With r2SCAN+U, we obtain for FeNiMg14O16 (Pmmm) an electron DOS effective mass of 20 mₑ, an effective density of states in the conduction band at room temperature of 2.3e+21 per cm³, an energy distance to the next-lowest conduction band with the same spin orientation of 0.03 eV, a m*_DOS,h of 19 mₑ, a N_v at room temperature of 2e+21 per cm³ and a splitting between the top valence band and the next same-spin band of 0.86 eV.
Calculations on Ir3MnY2Si4 (P-4m2) with DFT (r2SCAN) yield a volume per atom of 16.7 Å^3/atom.
With r2SCAN+U, we obtain for MoYF6 (R-3) a shear modulus of 13.6 GPa, an elastic modulus (E) of 23.0 GPa, a ν of -0.16, a ρ of 3.47 g/cc, an inverse volume compressibility of 3.0 GPa and an A^U of 9.1.
Calculations on ordered Sn0.75Ge0.25 (P-4m2) with DFT (r2SCAN) yield a Ge 4p electron count per atom (filled states) of 2.8 and a mean energy of the filled germanium 4p states measured from the Fermi level of -3.20 eV.
Calculations on ScOsO4 (P21/c) with DFT (r2SCAN) yield a ΔH_f of -2.26 eV/atom.
Calculations on Ga4Ir2RuSr (R-3m) with DFT (r2SCAN) yield a mean Bader effective charge Q_B of Sr of 1.40 e, a mean Bader effective charge Q_B of Ru of -0.45 e, a mean Bader effective charge Q_B of Ir of -1.30 e and a mean Bader effective charge Q_B of Ga of 0.41 e.
With DFT (r2SCAN), we obtain for Al4Ta2La (I4/mmm) a magnitude of the Ta quadrupole coupling constant of 1711 MHz, a maximum tantalum nuclear quadrupole resonance (NQR) frequency of 367 MHz, a V_zz(Al) of -2.70 ×10²¹ V/m², a η of the EFG at Al of 0.39, a magnitude of the Al quadrupole coupling constant of 9.59 MHz and a maximum aluminum nuclear quadrupole resonance (NQR) frequency of 2.80 MHz.
With r2SCAN+rVV10, we obtain for AlCrSe3 (P21/m) an antiferromagnetic-to-paramagnetic transition temperature of 69 K, a magnetic transition temperature (MFA) of 164 K, a T_CW of 128 K, an energy width of the spin-wave spectrum of 47 meV and a maximum spin-wave velocity of 4.6 km/s.
Calculations on In4La5Ge (P4/mmm) with DFT (r2SCAN) yield a ΔH_f of -0.68 eV/atom.
With r2SCAN+rVV10 shifted to the HSE06 gap, we obtain for Y2NaKCl8 (P2/m) a static refractive index n(0) of 1.67, a high-frequency dielectric constant of 2.80, a refractive index n (λ = 589 nm) of 1.70, a long-wavelength birefringence of 0.066, a birefringence at a wavelength of 589 nm of 0.073 and a ν_d of 40.
With hybrid DFT (HSE06), we obtain for Li2OHI (Pnma) a calculated minimum direct band gap of 5.49 eV, a calculated band gap with SOC of 5.18 eV and a calculated spin-orbit-corrected direct band-gap energy of 5.18 eV.
Calculations on Rb2KUCl6 (C2/m) with r2SCAN+U yield a VBM-referenced center of mass of the occupied U 5f partial DOS of -0.09 eV, a Cl 3p electron count per atom (filled states) of 5.6 and a VBM-referenced center of mass of the occupied Cl 3p partial DOS of -4.07 eV.
With DFT (r2SCAN), we obtain for Fe4WZr (F-43m) a CIE L* of 82, an a* value of -1, a CIE b* of 1 and a CIELAB chroma C* of 2.
With DFT (r2SCAN), we obtain for LaMg5In7 (Imm2) a nearest-neighbour Mg–In distance of 2.96 Å, an In–In nearest-neighbor distance of 2.98 Å and a nearest-neighbour La–In distance of 3.43 Å.
Calculations on K3NpO8 (P2_1/c) with DFT (r2SCAN) yield a volume per atom of 17.4 Å^3/atom.
Calculations on Sc3Se2S (Immm) with DFT (r2SCAN) yield a reflectance trough wavelength of 420 nm and a reflectance R(λ_dip) of 8 %.
Calculations on Ba6IrPt (R-3) with DFT (r2SCAN) yield a K_0 of 15 GPa.
Calculations on Ca3Pd7Ga4 (C2/m) with DFT (r2SCAN) yield a plasma energy of 3.08 eV, a v_F,rms of 5.07 ×10⁵ m/s, a ρ_0λ product of 28.4 ×10⁻¹⁶ Ω m², a minimum plasma energy ħω_p of 2.27 eV, a maximum plasma frequency of 3.95 eV and a resistivity scaling figure of merit ρλ for the best axis of 18.9 ×10⁻¹⁶ Ω m².
Calculations on IrSnAlO6 (P-31c) with DFT (r2SCAN) yield a m_h (∥ ab) of 1.9 mₑ.
With DFT (r2SCAN), we obtain for V4C2PS (P-6m2) a reflectance trough wavelength of 410 nm and a reflectance R(λ_dip) of 39 %.
With DFT (r2SCAN), we obtain for NbGaBaO5 (C2/c) (remark: elastically unstable) an elastic constant C11 of 185 GPa, an elastic constant C12 of 72.7 GPa, an elastic constant C13 of 85.0 GPa, an elastic constant C22 of 248 GPa, an elastic constant C23 of 90.4 GPa and an elastic constant C33 of 231 GPa.
With DFT (r2SCAN), we obtain for Sc8C3OSe4 (R-3m) a ρλ product along the least favorable axis of 35.5 ×10⁻¹⁶ Ω m².
Calculations on BiSc2RuO8 (Cmmm) with hybrid DFT (HSE06) yield a calculated VBM–CBM gap of 1.56 eV.
With DFT (r2SCAN), we obtain for CuPdLa2Ge2 (P-6m2) a mean Bader basin volume V_Bader of La of 22.6 Å³, a mean Bader basin volume V_Bader of Pd of 22.9 Å³, a mean Bader basin volume V_Bader of Cu of 18.5 Å³ and a mean Bader basin volume V_Bader of Ge of 24.8 Å³.